* In single atom + 2 V_Se2 (adjacent columns) in free-standing 1H-WSe₂ monolayer: rev-vdW-DF2 on r2SCAN+rVV10 geometries (remark: the same calculation in r2SCAN+rVV10 missed its lab check) energy relative to an adatom on the pristine sheet (at its deepest site) -1.43 eV